DFT results

Crystal & Symmetry & Method & Result \\
\hline
triclinic CdCu2GeSe3S & No. 1 & GW (G₀W₀@r2SCAN) & calculated band gap 0.55 eV \\
trigonal Ga2Co2ZrLa & No. 164 & MACE-MPA-0 (machine-learned potential) & elastic tensor component C44 38.33 GPa; Poisson's ratio (Hill) 0.271; longitudinal sound velocity vl (polycrystalline) 4.314 km/s; polycrystalline transverse sound velocity 2.419 km/s; ΘD (elastic) 300.3 K \\